formula  symmetry  method  result
Y3Ge6N11  P4bm, tetragonal  DFT (r2SCAN)  m_h (∥ ab) 4.0 m₀; hole effective mass along the c axis 1.3 m₀
iridium pentafluoride  C2/c, monoclinic  r2SCAN+rVV10  m_h at 3° to [001] 2.7 m₀; hole effective mass at 3° from the a* axis 26 m₀; m_h* along b 40 m₀
indium tantalum fluoride InTaF6  P1, triclinic  DFT (r2SCAN)  effective hole mass 10° away from the [1−10] direction 1.7 m₀; effective hole mass 20° away from the [01−1] direction 1.7 m₀; effective hole mass 3° away from the [111] direction 2.3 m₀
Li3Fe2(PO4)3  R-3  r2SCAN+U  m_h (∥ ab) 10 m₀; hole effective mass along the c axis 5.1 m₀
Sr8RhSi2O14  C2  DFT (r2SCAN)  hole effective mass along the c axis 17 m₀
manganese indium chromium selenide Mn2InCr3Se8  R-3m, rhombohedral  DFT (r2SCAN)  m_h (∥ ab) 1.4 m₀; hole effective mass along the c axis 1.2 m₀
silver chromium hafnium sulfide AgCrHfS4  P2, monoclinic  DFT (r2SCAN)  effective hole mass 12° away from the [10−1] direction 0.54 m₀; effective hole mass 16° away from the [101] direction 0.61 m₀; m_h* along b 4.4 m₀
sodium calcium fluoride NaCaF3  Pnma, orthorhombic  DFT (r2SCAN)  m_h* along b 4.3 m₀; hole effective mass along the c axis 18 m₀; hole mass along the a-axis 23 m₀
C15H18Cl2S2  C2/c, monoclinic  r2SCAN+rVV10  m* of holes at 11° from the a-axis 7.0 m₀; m_h* along b 7.5 m₀; hole effective mass at 11° from the normal to the ab plane 30 m₀
cesium lead neptunium telluride CsPbNpTe3  P2_1/m, monoclinic  r2SCAN+rVV10  m_h* along b 0.28 m₀; m* of holes at 2° from the a-axis 22 m₀
SrAg2GeSe4  Pmn2_1, orthorhombic  r2SCAN+rVV10  m_h* along b 0.38 m₀; hole mass along the a-axis 1.1 m₀; hole effective mass along the c axis 1.8 m₀
tin(IV) sulfate  C2/m, monoclinic  r2SCAN+rVV10  m* of holes at 5° from the a-axis 7.9 m₀; m_h* along b 10 m₀; hole effective mass at 5° from the normal to the ab plane 20 m₀
In(SH)S  Pmn21  DFT (r2SCAN)  hole effective mass along the c axis 0.82 m₀; m_h* along b 1.7 m₀; hole mass along the a-axis 3.6 m₀
calcium manganese iodide Ca2MnI6  R-3, rhombohedral  r2SCAN+U+rVV10  m_h (∥ ab) 13 m₀; hole effective mass along the c axis 13 m₀
potassium pentaselenide  P2_12_12_1, orthorhombic  r2SCAN+rVV10  hole mass along the a-axis 1.8 m₀; m_h* along b 3.4 m₀; hole effective mass along the c axis 14 m₀
barium calcium sulfide Ba2CaS3  P-3m1, trigonal  r2SCAN+rVV10  m_h (∥ ab) 1.1 m₀; hole effective mass along the c axis 0.87 m₀
Ba3Sb2  I-42d  r2SCAN+rVV10  m_h (∥ ab) 0.57 m₀; hole effective mass along the c axis 1.4 m₀
RbTaSiS5  P-1, triclinic  r2SCAN+rVV10  effective hole mass 12° away from the [11−1] direction 0.89 m₀; effective hole mass 5° away from the [1−11] direction 1.3 m₀; effective hole mass 20° away from the [1−1−1] direction 3.0 m₀
mercury indium neptunium chloride HgIn2NpCl6  R3, rhombohedral  r2SCAN+rVV10  m_h (∥ ab) 6.4 m₀; hole effective mass along the c axis 1.3 m₀
copper manganese indium telluride CuMnInTe3  Cm, monoclinic  r2SCAN+rVV10  m_h* along b 0.29 m₀; m_h at 3° to [001] 1.4 m₀; hole effective mass at 3° from the a* axis 24 m₀
BaBiS2F  P4/nmm, tetragonal  r2SCAN+rVV10  m_h (∥ ab) 0.33 m₀; hole effective mass along the c axis 37 m₀
RhAsS4  C2/m, monoclinic  r2SCAN+rVV10  m_h* along b 0.88 m₀; m_h* along [10−1] 1.5 m₀; hole effective mass at 25° from the normal to the ab plane 3.6 m₀
thallium silver sulfide TlAgS  Pnma, orthorhombic  DFT (r2SCAN)  hole effective mass along the c axis 0.48 m₀; m_h* along b 0.52 m₀; hole mass along the a-axis 3.9 m₀
Ba5Ga4Te4S7  Imm2, orthorhombic  r2SCAN+rVV10  hole effective mass along the c axis 0.51 m₀; hole mass along the a-axis 1.8 m₀; m_h* along b 30 m₀
CsSrCrO4  P21/m  r2SCAN+U  m_h* along b 3.8 m₀; m_h at 8° to [001] 13 m₀
orthorhombic lutetium tungstate  -  DFT (r2SCAN)  hole effective mass along the c axis 29 m₀
SnW2O8  P2/c  DFT (r2SCAN)  m_h* along b 4.8 m₀; effective hole mass 11° away from the [10−1] direction 7.4 m₀; hole effective mass at 30° from the a* axis 12 m₀
RbKEu2Bi2  P4mm  r2SCAN+rVV10  m_h (∥ ab) 36 m₀
cesium cadmium scandium oxide CsCdScO3  Cmcm, orthorhombic  DFT (r2SCAN)  hole mass along the a-axis 1.1 m₀; hole effective mass along the c axis 1.3 m₀; m_h* along b 9.0 m₀
C12H8CdI2N2  C2/c, monoclinic  r2SCAN+rVV10  hole effective mass along the c axis 1.2 m₀; hole effective mass perpendicular to the bc plane 21 m₀; m_h* along b 34 m₀
CaPdO3  P6322  DFT (r2SCAN)  m_h (∥ ab) 15 m₀; hole effective mass along the c axis 1.7 m₀
KAg2(SeO3)2  P-1  DFT (r2SCAN)  effective hole mass 8° away from the [01−1] direction 1.2 m₀; effective hole mass 13° away from the [011] direction 3.4 m₀; hole effective mass at 5° from the a* axis 33 m₀